Computed values

| Compound | System | Method | Remark | Mean length of the stretching bonds [Å] |
|---|---|---|---|---|
| (101) surface of α-cristobalite SiO2 with 4.9 Q³ silanols/nm² | band of the Si-O stretch of OH bonded to La and Si (one mode per cell) at the reacting site after the step La-O-H* + Hf(NMe2)4 → La-O-Hf(NMe2)3* + HNMe2 (earlier: LaCp3 binds at O-H and loses Cp as CpH, then H2O replaces the grafted group's Cp with OH, releasing CpH (twice)), lateral cell size 1.6 nm² | rev-vdW-DF2 | other bonds also changed, which the equation doesn't show; the product may have lower forms | 1.669 |